DFT results

clean GaAs(001) with α-type c(4×4) reconstruction, reaction GaCl3(g) → GaCl2* + Cl* (dissociative adsorption; GaCl2 goes to the As atom and Cl to the Ga atom) at the two atoms of one dimer (bare Ga and bare As), the dimer is the middle one of its block, 1.28 nm² cell | r2SCAN+rVV10 | length of the new Ga-As bond in the product 2.69 Å | length of the new Cl-Ga bond in the product 2.17 Å